DFT results

formula	system	theory	remark	thermodynamic charge transition level ε(+2/+1) referenced to the In₀.₅Ga₀.₅As valence band maximum [eV]
As dangling bond (backed by one As, one Ga and one In) with O in place of the As near the interface of Al2O3 on As-terminated In0.5Ga0.5As(001)	0.9 Å below the upper Al₂O₃/As-terminated In₀.₅Ga₀.₅As(001) interface (interface 1), in the In₀.₅Ga₀.₅As	TASK	one site in one model; one charge is only metastable; the defect moves or rebonds away from this site; its depth differs with its charge; the same calculation in HSE06 missed its lab check	-1.82